First-principles data

Q: What does r²SCAN+rVV10 give for melt-quenched amorphous B0.73H0.27 (density 1.311 g/cm³) (remark: a learned potential made the glass)?
A: The Young's modulus is 62.916 GPa, the mean coordination is 5.955, the mean bond length is 1.793 Å, the formation energy is 0.122 eV/atom and the pressure is -1.564 GPa.

Task: estimate the r²SCAN+rVV10 result for melt-quenched amorphous Si0.56C0.13N0.05H0.26 (density 1.908 g/cm³) (remark: a learned potential made the glass).
Answer: Young's modulus 75.079 GPa, mean bond length 2.176 Å, formation energy 0.099 eV/atom and pressure -2.223 GPa

Q: What does r²SCAN+rVV10 give for amorphous C65H35 at 1.672 g/cm³ (remark: a learned potential made the glass)?
A: The Young's modulus is 97.386 GPa, the mean coordination is 3.194, the mean bond length is 1.438 Å, the formation energy is 0.181 eV/atom and the pressure is 1.131 GPa.

Q: What does r²SCAN+rVV10 give for melt-quenched amorphous C0.56H0.44 (density 1.587 g/cm³) (remark: a learned potential made the glass)?
A: The Young's modulus is 62.410 GPa, the mean coordination is 3.288, the mean bond length is 1.448 Å, the formation energy is 0.094 eV/atom and the pressure is 2.821 GPa.

Task: estimate the r²SCAN+rVV10 result for melt-quenched amorphous Si0.95H0.05 (density 2.266 g/cm³) (remark: a learned potential made the glass).
Answer: Young's modulus 109.921 GPa, mean bond length 2.357 Å, formation energy 0.268 eV/atom and pressure 0.104 GPa

Task: estimate the r²SCAN+rVV10 result for melt-quenched amorphous N9Si91 (density 2.519 g/cm³) (remark: a learned potential made the glass).
Answer: Young's modulus 129.227 GPa, mean coordination 3.927, mean bond length 2.259 Å, formation energy 0.108 eV/atom and pressure 3.172 GPa

Task: estimate the r²SCAN+rVV10 result for melt-quenched amorphous C87Si13 (density 2.478 g/cm³) (remark: a learned potential made the glass).
Answer: Young's modulus 269.111 GPa, mean coordination 3.330, mean bond length 1.594 Å, formation energy 0.554 eV/atom and pressure -1.013 GPa

Task: estimate the r²SCAN+rVV10 result for amorphous Si71N23C6 at 2.488 g/cm³ (remark: a learned potential made the glass).
Answer: Young's modulus 148.681 GPa, mean bond length 2.093 Å, formation energy -0.194 eV/atom and pressure -3.078 GPa

Task: estimate the r²SCAN+rVV10 result for melt-quenched amorphous C51H29Si15O5 (density 2.197 g/cm³) (remark: a learned potential made the glass).
Answer: Young's modulus 149.736 GPa, mean coordination 3.461, mean bond length 1.675 Å, formation energy -0.007 eV/atom and pressure 3.470 GPa

Task: estimate the r²SCAN+rVV10 result for melt-quenched amorphous C13N9Si78 (density 2.483 g/cm³) (remark: a learned potential made the glass).
Answer: Young's modulus 146.746 GPa, mean bond length 2.169 Å, formation energy 0.080 eV/atom and pressure -2.508 GPa

Q: What does r²SCAN+rVV10 give for melt-quenched amorphous N34Si66 (density 2.445 g/cm³) (remark: a learned potential made the glass)?
A: The Young's modulus is 150.761 GPa, the mean coordination is 3.630, the mean bond length is 2.036 Å, the formation energy is -0.446 eV/atom and the pressure is -3.729 GPa.

Task: estimate the r²SCAN+rVV10 result for melt-quenched amorphous N41Si59 (density 2.619 g/cm³) (remark: a learned potential made the glass).
Answer: Young's modulus 181.034 GPa, mean bond length 1.948 Å, formation energy -0.642 eV/atom and pressure -3.430 GPa

Task: estimate the r²SCAN+rVV10 result for amorphous Si70N18B12 at 2.525 g/cm³ (remark: a learned potential made the glass).
Answer: Young's modulus 137.959 GPa, mean bond length 2.115 Å, formation energy -0.064 eV/atom and pressure 1.565 GPa

Task: estimate the r²SCAN+rVV10 result for amorphous C35Si34N31 at 2.934 g/cm³ (remark: a learned potential made the glass).
Answer: Young's modulus 273.495 GPa, mean coordination 3.479, mean bond length 1.720 Å, formation energy -0.334 eV/atom and pressure 0.214 GPa

Q: What does r²SCAN+rVV10 give for melt-quenched amorphous B58N35C7 (density 3.240 g/cm³) (remark: a learned potential made the glass)?
A: The Young's modulus is 620.805 GPa, the mean coordination is 4.164, the mean bond length is 1.582 Å, the formation energy is -0.475 eV/atom and the pressure is 26.075 GPa.

Q: What does r²SCAN+rVV10 give for melt-quenched amorphous Si64H18C9O9 (density 1.943 g/cm³) (remark: a learned potential made the glass)?
A: The Young's modulus is 72.964 GPa, the mean coordination is 3.707, the mean bond length is 2.224 Å, the formation energy is -0.153 eV/atom and the pressure is -1.859 GPa.

Q: What does r²SCAN+rVV10 give for melt-quenched amorphous N24Si76 (density 2.386 g/cm³) (remark: a learned potential made the glass)?
A: The Young's modulus is 138.743 GPa, the mean bond length is 2.147 Å, the formation energy is -0.225 eV/atom and the pressure is -3.730 GPa.

Q: What does r²SCAN+rVV10 give for amorphous C50Si50 at 2.617 g/cm³ (remark: a learned potential made the glass)?
A: The Young's modulus is 248.842 GPa, the mean bond length is 1.946 Å, the formation energy is 0.203 eV/atom and the pressure is -14.592 GPa.

Task: estimate the r²SCAN+rVV10 result for melt-quenched amorphous Si0.25C0.75 (density 2.468 g/cm³) (remark: a learned potential made the glass).
Answer: Young's modulus 213.377 GPa, mean coordination 3.388, mean bond length 1.703 Å, formation energy 0.540 eV/atom and pressure -0.424 GPa

Q: What does r²SCAN+rVV10 give for amorphous C87H13 at 2.277 g/cm³ (remark: a learned potential made the glass)?
A: The Young's modulus is 286.913 GPa, the mean coordination is 3.273, the mean bond length is 1.463 Å, the formation energy is 0.446 eV/atom and the pressure is 2.247 GPa.

Task: estimate the r²SCAN+rVV10 result for amorphous Si51N31C9H9 at 2.381 g/cm³ (remark: a learned potential made the glass).
Answer: Young's modulus 150.982 GPa, mean bond length 1.915 Å, formation energy -0.425 eV/atom and pressure -3.301 GPa

Q: What does r²SCAN+rVV10 give for melt-quenched amorphous Si0.55N0.14H0.31 (density 1.885 g/cm³) (remark: a learned potential made the glass)?
A: The Young's modulus is 62.924 GPa, the mean coordination is 3.760, the mean bond length is 2.168 Å, the formation energy is -0.098 eV/atom and the pressure is -1.017 GPa.

Q: What does r²SCAN+rVV10 give for amorphous B44H30N26 at 2.040 g/cm³ (remark: a learned potential made the glass)?
A: The Young's modulus is 161.906 GPa, the mean coordination is 3.958, the mean bond length is 1.582 Å, the formation energy is -0.480 eV/atom and the pressure is 6.125 GPa.

Q: What does r²SCAN+rVV10 give for amorphous B68C32 at 1.972 g/cm³ (remark: a learned potential made the glass)?
A: The Young's modulus is 223.872 GPa, the mean coordination is 4.350, the mean bond length is 1.688 Å, the formation energy is 0.362 eV/atom and the pressure is -5.287 GPa.